Zn5Ga10Se12S8 in I-42m | G0W0 from r2SCAN (with r2SCAN's spin-orbit coupling added) | calculated direct bandgap Eg,dir (G0W0 with SOC) 2.65 eV | calculated minimum direct gap minus fundamental gap from G0W0 with spin-orbit coupling 0.00 eV
Bi4Ti3O12 in Pc | G0W0 from r2SCAN (with r2SCAN's spin-orbit coupling added) | calculated direct bandgap Eg,dir (G0W0 with SOC) 4.01 eV | calculated minimum direct gap minus fundamental gap from G0W0 with spin-orbit coupling 0.11 eV
BiSbO3 in Pnma | G0W0 from r2SCAN (with r2SCAN's spin-orbit coupling added) | calculated direct bandgap Eg,dir (G0W0 with SOC) 3.65 eV | calculated minimum direct gap minus fundamental gap from G0W0 with spin-orbit coupling 0.00 eV
ordered Mg0.75Cd0.25S in Pm-3m | G0W0 from r2SCAN (with r2SCAN's spin-orbit coupling added) | calculated direct bandgap Eg,dir (G0W0 with SOC) 2.83 eV | calculated minimum direct gap minus fundamental gap from G0W0 with spin-orbit coupling 0.89 eV
Be13C5N2 in C2 | G0W0 from r2SCAN | calculated direct bandgap Eg,dir (G0W0 with SOC) 2.75 eV | calculated minimum direct gap minus fundamental gap from G0W0 with spin-orbit coupling 0.06 eV
CsIn4As3S2 in P-4m2 | G0W0 from r2SCAN (with r2SCAN's spin-orbit coupling added) | calculated direct bandgap Eg,dir (G0W0 with SOC) 1.13 eV | calculated minimum direct gap minus fundamental gap from G0W0 with spin-orbit coupling 0.00 eV
CsBa2AgHg2Te2Se2F2 in Cm | G0W0 from r2SCAN (with r2SCAN's spin-orbit coupling added) | calculated direct bandgap Eg,dir (G0W0 with SOC) 2.28 eV | calculated minimum direct gap minus fundamental gap from G0W0 with spin-orbit coupling 0.02 eV
LiAl5As4Se2 in Pmc21 | G0W0 from r2SCAN (with r2SCAN's spin-orbit coupling added) | calculated direct bandgap Eg,dir (G0W0 with SOC) 3.04 eV | calculated minimum direct gap minus fundamental gap from G0W0 with spin-orbit coupling 0.07 eV
SrPbCdF6 in P-3m1 | G0W0 from r2SCAN (with r2SCAN's spin-orbit coupling added) | calculated direct bandgap Eg,dir (G0W0 with SOC) 6.98 eV | calculated minimum direct gap minus fundamental gap from G0W0 with spin-orbit coupling 1.10 eV
Tl3InSn3O12 in P-1 | G0W0 from r2SCAN (with r2SCAN's spin-orbit coupling added) | calculated direct bandgap Eg,dir (G0W0 with SOC) 1.57 eV | calculated minimum direct gap minus fundamental gap from G0W0 with spin-orbit coupling 0.00 eV
InAs5O9 in P-3 | G0W0 from r2SCAN (with r2SCAN's spin-orbit coupling added) | calculated direct bandgap Eg,dir (G0W0 with SOC) 4.72 eV | calculated minimum direct gap minus fundamental gap from G0W0 with spin-orbit coupling 0.00 eV
rutile GeO2 | G0W0 from r2SCAN (with r2SCAN's spin-orbit coupling added) | calculated direct bandgap Eg,dir (G0W0 with SOC) 4.49 eV | calculated minimum direct gap minus fundamental gap from G0W0 with spin-orbit coupling 0.00 eV
NbSb3O8 in P-1 | G0W0 from r2SCAN (with r2SCAN's spin-orbit coupling added) | calculated direct bandgap Eg,dir (G0W0 with SOC) 3.93 eV | calculated minimum direct gap minus fundamental gap from G0W0 with spin-orbit coupling 0.39 eV
BiSc(BO3)2 in R-3 | G0W0 from r2SCAN (with r2SCAN's spin-orbit coupling added) | calculated direct bandgap Eg,dir (G0W0 with SOC) 5.47 eV | calculated minimum direct gap minus fundamental gap from G0W0 with spin-orbit coupling 0.27 eV
cubic pyrochlore Y2Ge2O7 | G0W0 from r2SCAN (with r2SCAN's spin-orbit coupling added) | calculated direct bandgap Eg,dir (G0W0 with SOC) 5.99 eV | calculated minimum direct gap minus fundamental gap from G0W0 with spin-orbit coupling 0.15 eV
monoclinic ZrO2 in P2_1/c | G0W0 from r2SCAN (with r2SCAN's spin-orbit coupling added) | calculated direct bandgap Eg,dir (G0W0 with SOC) 5.62 eV | calculated minimum direct gap minus fundamental gap from G0W0 with spin-orbit coupling 0.05 eV
LiIn5Se8 in R-3m | G0W0 from r2SCAN (with r2SCAN's spin-orbit coupling added) | calculated direct bandgap Eg,dir (G0W0 with SOC) 0.83 eV | calculated minimum direct gap minus fundamental gap from G0W0 with spin-orbit coupling 0.02 eV
Zn24S23 in Pm | G0W0 from r2SCAN (with r2SCAN's spin-orbit coupling added) | calculated direct bandgap Eg,dir (G0W0 with SOC) 3.42 eV | calculated minimum direct gap minus fundamental gap from G0W0 with spin-orbit coupling 0.03 eV
KBiWMoO8 in I-4 | G0W0 from r2SCAN (with r2SCAN's spin-orbit coupling added) | calculated direct bandgap Eg,dir (G0W0 with SOC) 4.51 eV | calculated minimum direct gap minus fundamental gap from G0W0 with spin-orbit coupling 0.40 eV
Be3WN4 in P6_3mc | G0W0 from r2SCAN (with r2SCAN's spin-orbit coupling added) | calculated direct bandgap Eg,dir (G0W0 with SOC) 4.75 eV | calculated minimum direct gap minus fundamental gap from G0W0 with spin-orbit coupling 0.17 eV
Na2HfTe3 in R-3 | G0W0 from r2SCAN (with r2SCAN's spin-orbit coupling added) | calculated direct bandgap Eg,dir (G0W0 with SOC) 1.85 eV | calculated minimum direct gap minus fundamental gap from G0W0 with spin-orbit coupling 0.26 eV
Sr2Bi2HfTa2O12 in Pc | G0W0 from r2SCAN (with r2SCAN's spin-orbit coupling added) | calculated direct bandgap Eg,dir (G0W0 with SOC) 4.12 eV | calculated minimum direct gap minus fundamental gap from G0W0 with spin-orbit coupling 0.00 eV
ThHf2S6 in P-31m | G0W0 from r2SCAN (with r2SCAN's spin-orbit coupling added) | calculated direct bandgap Eg,dir (G0W0 with SOC) 3.34 eV | calculated minimum direct gap minus fundamental gap from G0W0 with spin-orbit coupling 0.37 eV
NaBiSe2 in R-3m | G0W0 from r2SCAN (with r2SCAN's spin-orbit coupling added) | calculated direct bandgap Eg,dir (G0W0 with SOC) 1.40 eV | calculated minimum direct gap minus fundamental gap from G0W0 with spin-orbit coupling 0.11 eV